Q: What does r2SCAN meta-GGA give for Ca2YC6 (Immm)?
A: The polarization-dependent reflectance difference (633 nm) is 59 points, the average interband ε2 from 800 to 2500 nm is 0.5, the volume-normalized absorption cross-section of a small spherical particle in water, averaged over λ = 700–1350 nm is 44.7 μm² per μm³ and the volume-normalized absorption cross-section of a small spherical particle in water, averaged over λ = 400–700 nm is 4.2 μm² per μm³.

Task: estimate the r2SCAN meta-GGA result for Li3Zn2Sn4 (P63/mmc, no. 194).
Answer: density 5.09 g/cc, signed distance to the hull of all other phases (positive above) 123 meV atom⁻¹, E_coh per atom 2.46 eV per atom and DOS at EF 0.20 per eV per atom

Q: What does Boltzmann equation in PET-OMat, on a structure that the potential relaxed and DFT didn't give for Mn2In2O7 (Fd-3m, no. 227) (temperature: 300, grain: 50)?
A: The mean phonon thermal conductivity κph at room temperature and 50 nm grain size from the Boltzmann transport equation with a machine-learned interatomic potential is 2.48 W/(m K).

Task: estimate the r2SCAN meta-GGA result for the (0001) SrCa2Zn4ON4 surface (R3m, no. 160).
Answer: surface energy 0.97 J/m²